Calculated properties

Compound	Space group	Case	Method	Remark	Result
amorphous 1:4:1 indium-gallium-zinc oxide	-	Ga atom (bonded to 5 O; 3.61 Å from the defect) at interstitial H (charge -1; as H on metal; nearest metals Ga at 1.5 Å, Ga at 2.6 Å, Ga at 2.6 Å, In at 2.9 Å and Zn at 3.2 Å)	HSE06 on r²SCAN geometries	such values missed their lab check; a learned potential made the glass; usually not the lowest form at this charge; includes a lasting rearrangement of the glass	C_Q(⁷¹Ga) 16.0 MHz
β-Si3N4(0001) with 6.0 NH2/nm² and 6.0 NH/nm²	-	band of the rock of NH2 bonded to Hf and Si (mixed with the twist of NH2 bonded to Hf and Si; one mode per cell) at the reacting site after the step N-H* + HfI4 → N-HfI3* + HI, A_cell = 1.5 nm²	DFT (PBEsol)	such values missed their lab check in r2SCAN+rVV10; the product may have lower forms; less sure, as it couples to atoms that were held	harmonic wavenumber 682 cm^-1
HfSiO4	I41/amd	Ni on Hf's site, charge -1, spin 3/2, about Cs symmetry, nucleus: O with 1 Si at 1.63 Å, 1 Ni at 2.10 Å and 1 Hf at 2.21 Å, 2.1 Å from the atom with the most spin, mean of 2 alike	r²SCAN on HSE06 geometries	the sign means little, as η is near 1	¹⁷O quadrupole coupling constant -4.08 MHz
the reaction Mo((CH3)3CN)2(N(CH3)2)2* → Mo((CH3)3CN)2(CH3NCH2)(N(CH3)2)* + H* on Mo(110) precovered with 14.3 Si per nm²	-	1.75 nm² cell	RPBE//rev-vdW-DF2	the clean surface's cell may differ in width	transition-state destabilisation relative to the clean surface, both energies referenced to the gas (positive = less stable) 2.55 eV
amorphous Ga-Zn oxide (Ga:Zn = 5:1)	-	O atom (neighbours Ga at 1.83 Å (which has 4 O), Ga at 1.84 Å (4 O), Ga at 1.91 Å (4 O)), defect-free, quenched sample 5, 1 eV broadening, energy scale calibrated to ZnO's measured peak	r²SCAN with half a core hole	such values missed their lab check; a learned potential made the glass	oxygen K-edge XAS onset (0.25 Mb cross-section threshold) 533.11 eV; center of gravity of the O K-edge absorption from 528 to 548 eV 539.63 eV; energy position of peak 1 of 2 in the O K-edge X-ray absorption near-edge structure 534.3 eV; energy position of oxygen K-edge XANES peak 2 of 2 538.7 eV
sapphire (Al2O3)	-	ruthenium replacing aluminum (RuAl), charge +1, spin 1, about C1 symmetry, nucleus: O with 3 Al at 1.86 to 2.02 Å and 1 Ru at 1.95 Å, 1.95 Å from the atom with the most spin	r²SCAN on HSE06 geometries	-	site spin magnetisation (Voronoi-cell integration) 0.091 electrons
pristine Ru(0001) slab	-	band of the C-C stretch of CH3 bonded to C (mixed with the rock of CH3 bonded to C; symmetric N-C stretch of CH bonded to two C and N; the 2nd highest in wavenumber of 4 such; one mode per cell) at the reacting site after the step SiH3(NiPr2) → SiH3* + NiPr2*, A_cell = 1.0 nm²	rev-vdW-DF2	such values missed their lab check in r2SCAN+rVV10; the product may have lower forms	harmonic wavenumber 901 cm^-1
wurtzite-phase Zn0.67Mg0.33O (0001) layer between two grounded Ni-terminated NiAl (001) contacts	-	8 cation layers thick, ordered alloy with zigzag minority-cation chains, CsCl-type NiAl strained to match the film, abrupt interfaces, single domain	RPBE on r²SCAN+rVV10 geometries	the same calculation in r2SCAN+rVV10 missed its lab check; a band edge is near the Fermi level in r2SCAN+rVV10, so carriers may spill into the film; includes any change in the interface's bonding	switching-induced shift of the electron injection barrier (P away from minus toward the electrode) -0.42 eV
diffusion of C along the coincidence interface between Cu(111) and Ti-terminated TiN(111)	-	lattices matched 4:3 by surface cells, in-plane rotation 30°, TiN lattice strained to fit by -2.4% and -2.4%	r2SCAN meta-GGA	this method missed its lab check; an idealized interface	energy barrier for interstitial carbon migration parallel to [-101] 0.97 eV; energy barrier for interstitial carbon migration parallel to [1-21] 0.97 eV
diffusion of the pair of substitutional Cu and a vacancy on Rh sites along the Σ3 (112)[1-10] symmetric tilt grain boundary in CsCl-type RhAl	-	-	RPBE	not checked against measurements; a path might leave an antisite behind	migration energy barrier in the [11-1] direction 3.22 eV; lowest activation energy for migration along the boundary minus that in the bulk -0.09 eV; migration barrier in the easiest direction minus the bulk's, plus the segregation energy -0.88 eV
bare, distorted (100) surface of cubic TaN	-	C atom (bonded to 3 H and Si; one of 3 alike) of intact adsorbed SiHMe3, adsorption density 0.65 nm⁻²	r²SCAN ΔSCF on r²SCAN+rVV10 geometries	its lab check passed, but had no case like this; the thin slab distorts; the surface is metastable, as it has a lower form; the slab is probably too thin, so it may be 0.4 eV off; at best metastable, as a reacted form is lower; the hole is probably overscreened in this small cell	EB(C 1s) (EF = 0, calibrated to one experimental line) 285.57 eV
gaseous Se(NH2)(OtBu)	-	name: amido(tert-butoxo)selenium	binary-encounter-Bethe (BEB) theory on Hartree-Fock orbitals with an ωB97M-V threshold	not checked against measurements	total electron-impact ionization cross section Q_ion(10 eV) 0.381 Å²; total electron-impact ionization cross section Q_ion(12 eV) 0.922 Å²; total electron-impact ionization cross section Q_ion(15 eV) 2.37 Å²; total electron-impact ionization cross section Q_ion(20 eV) 6.08 Å²; total electron-impact ionization cross section Q_ion(30 eV) 11.8 Å²; total electron-impact ionization cross section Q_ion(50 eV) 16.8 Å²
aqueous cleavage of the Si-O bond of Si(OH)2-O in the ring Si(OH)2O(SiH2O)2 (a cluster model of strained SiO2) by F⁻ with NH4⁺	-	extra explicit H2O: 3, etchant: 1 mol/L, preassociated, mechanism: associative	r²SCAN-D4/SMD//B3LYP-D4	this method missed its lab check	activation free energy at 25 °C (largest rise from the reactants or any earlier minimum) 41.3 kJ/mol; lg(k/s⁻¹) per bond from Eyring theory at 25 °C and c(preassociated etchant) = 1 mol/L 5.6
antipolar orthorhombic HfO2 (Pbca) with 6.25 cat.% Y, 6.25 cat.% Gd and charge-compensating oxygen vacancies (3.12% of O sites)	-	no applied stress, one SQS realization with cell contents Hf28Y2Gd2O62	r²SCAN+rVV10	-	effective coordination number around Y 6.7; mean bond distance of Y to its bonded neighbours 2.268 Å; effective coordination number around Hf 6.5; mean bond distance of Hf to its bonded neighbours 2.123 Å; effective coordination number around Gd 7.1; mean bond distance of Gd to its bonded neighbours 2.352 Å
CH3CH2I* decomposition to C2H5* + I* over Ir(111) in the presence of coadsorbed ethylcyclopentadienyl (EtCp) at 1.9 nm⁻²	-	lateral cell area: 1.61 nm²	harmonic transition-state theory on optB88-vdW//rev-vdW-DF2	the same calculation in rev-vdW-DF2 missed its lab check on clean surfaces' barriers; further bonds break past the saddle	log10 k_fwd (s⁻¹) at 200 °C 9.1; log10 k_fwd (s⁻¹) at 300 °C 9.7; log10 k_fwd (s⁻¹) at 400 °C 10.2; log10 of the reverse rate constant in s⁻¹ at 300 °C, per site at unit coverages -0.8
reaction of MoCl2F2 with HF to form MoClF3 and HCl in the gas phase	-	-	r²SCAN-D4//ωB97X-D3(BJ)	the same calculation in ωB97M-V missed its lab check on transition metals' reaction enthalpies	ΔH_rxn at 298 K 11.3 kJ/mol
a-SiO2 functionalized with OH at 4.1 groups/nm²	-	C atom (bonded to H, 2 C and Mg; one of 6 alike) of intact adsorbed MgCp2, adsorption density 0.69 nm⁻²	r²SCAN ΔSCF on r²SCAN+rVV10 geometries	not checked against measurements; one small patch, and a learned potential made the glass; the surface is metastable, as it has a lower form; partly dissociated, with a bond stretched by over 18%	C 1s binding energy shift relative to C bonded to H, 2 C and Mg in gas-phase MgCp2 -0.78 eV; initial-state term of the C 1s core-level shift versus C with H, 2 C and Mg neighbours in MgCp2 vapour 0.03 eV
amorphous In-Ga-Zn oxide (In:Ga:Zn = 1:1:2)	-	Ga atom (bonded to 4 O; 3.91 Å from the defect) at an O vacancy with one H 2.1 Å away (charge -1; as H on metal; the missing O was bonded to 1 Ga and 3 Zn; the metals nearest to the vacant site are Ga at 1.5 Å, Zn at 1.7 Å, Zn at 1.8 Å, Zn at 2.0 Å and Zn at 3.3 Å)	LAK on r²SCAN geometries	such values missed their lab check; a learned potential made the glass; it may ionize in a larger cell; metals trap two of the electrons, and in HSE06 such forms are almost never as stable as charge +1	C_Q(⁷¹Ga) 14.7 MHz
isolated Hf atom on defective free-standing ML 1H-MoTe2 (one V_Te, upper Te sublayer)	-	-	rev-vdW-DF2 on r²SCAN+rVV10 geometries	not checked against measurements; assumes that the spin changes freely; leaving the opening costs more	through-layer migration barrier for an atom landing on the upper face, relative to its landing site 2.47 eV; through-sheet diffusion barrier from below, starting at the landing site 2.39 eV
amorphous InZnO_x (In/Zn = 2/1)	-	Zn atom (bonded to 4 O at 1.94 to 2.06 Å), no defects, quench #8	HSE06 on r²SCAN geometries	such values missed their lab check; a learned potential made the glass; the sign means little, as η is near 1	⁶⁷Zn quadrupole coupling constant (C_Q) 17.0 MHz
MoSi2	P6_222	cleavage fracture on (0001) planes, C40 phase, cleavage at an interlayer spacing of 2.19 Å, mixed Mo/Si termination on both faces	r2SCAN meta-GGA	treated as a metal, though r2SCAN gives it a small gap	dangling-bond density of the as-cut surface 33.0 per nm²; longitudinal elastic constant normal to the plane 448 GPa
amorphous 1:3:2 indium-gallium-zinc oxide	-	O atom (bonded to 1 In, 1 Ga and 1 Zn; 3.25 Å from the defect) at interstitial H (charge -1; as a hydroxyl; nearest metals Zn at 2.7 Å, Ga at 2.7 Å, Ga at 2.9 Å, In at 2.9 Å and Ga at 3.2 Å)	r2SCAN meta-GGA	such values missed their lab check; a learned potential made the glass; metals trap two of the electrons, and in HSE06 such forms are almost never as stable as charge +1	¹⁷O C_Q 5.06 MHz; η (EFG) 0.40
dissociation step *RhCl(PF3)2 → *RhCl(PF3) + *PF3 on O/Rh(111) with 10.2 O atoms per nm² already on the surface	-	lateral cell area: 1.57 nm²	harmonic transition-state theory on optB88-vdW//rev-vdW-DF2	the same calculation in rev-vdW-DF2 missed its lab check on clean surfaces' barriers; the barrier may be too high, as the path starts above the reactants' lowest state; may be too fast, as any rise to the separated fragments isn't counted	log10 k_fwd (s⁻¹) at 200 °C -0.1; log10 k_fwd (s⁻¹) at 300 °C 2.1; log10 k_fwd (s⁻¹) at 400 °C 3.6; log10 of the probability of reaction per impinging gas molecule at 300 °C, provided the layer does not block it 0.0
(0001)-cut slab of B4 (wurtzite, P63mc) AlN with 7 cationic layers and vacuum on both sides	-	2×2 cell (33 Å²), OH⁻ on the +P face and H⁺ on the −P face, 3 each, 1 Ga-for-Al substitution(s) in the outermost cation layer at the −P surface	r²SCAN on r²SCAN+rVV10 geometries	the same calculation in r2SCAN+rVV10 missed its lab check	ΔE_seg(Ga) relative to the middle of the film, < 0 if favorable -0.063 eV per Ga